Computed values

HgCdS2 (P-4m2, #115); PBEsol; ρ_calc 6.223 g/cc; nearest-neighbor distance averaged over all atoms 2.532 Å; a 4.151 Å; lattice parameter c 5.841 Å; S-site bond length averaged over the 4 nearest neighbours 2.538 Å
SnSiO4 (I-4); PBEsol; ρ_calc 3.265 g/cc; nearest-neighbor distance averaged over all atoms 1.686 Å; a 5.260 Å; lattice parameter c 7.750 Å; Sn-site bond length averaged over the 4 nearest neighbours 1.942 Å
TiPbCu2Se4 (I-4, #82); PBE; ρ_calc 5.627 g/cc; nearest-neighbor distance averaged over all atoms 2.508 Å; a 5.898 Å; lattice parameter c 11.84 Å; Ti-site bond length averaged over the 4 nearest neighbours 2.441 Å
GaInAs2 (Pmn2_1, #31); r2SCAN; ρ_calc 5.447 g/cc; nearest-neighbor distance averaged over all atoms 2.495 Å; a 4.156 Å; unit-cell parameter b 8.349 Å; lattice parameter c 5.875 Å; As-site bond length averaged over the 4 nearest neighbours 2.551 Å
VNbTaHfO8 (Cmm2, #35); PBE; ρ_calc 7.305 g/cc; nearest-neighbor distance averaged over all atoms 2.012 Å; a 6.781 Å; unit-cell parameter b 6.797 Å; lattice parameter c 6.227 Å; V-site bond length averaged over the 6 nearest neighbours 2.095 Å
NiCu5Al2 (R-3m); PBEsol; ρ_calc 7.508 g/cc; nearest-neighbor distance averaged over all atoms 2.472 Å; a 4.065 Å; lattice parameter c 19.95 Å; Ni-site bond length averaged over the 14 nearest neighbours 2.647 Å
SnZnLu (Ima2, #46); PBEsol; ρ_calc 9.337 g/cc; nearest-neighbor distance averaged over all atoms 2.720 Å; a 4.400 Å; unit-cell parameter b 8.436 Å; lattice parameter c 6.882 Å; Lu-site bond length averaged over the 12 nearest neighbours 3.220 Å
CoPt2Ni (Pmm2); PBE; ρ_calc 15.59 g/cc; nearest-neighbor distance averaged over all atoms 2.543 Å; a 2.692 Å; unit-cell parameter b 3.745 Å; lattice parameter c 5.364 Å; Pt-site bond length averaged over the 12 nearest neighbours 2.700 Å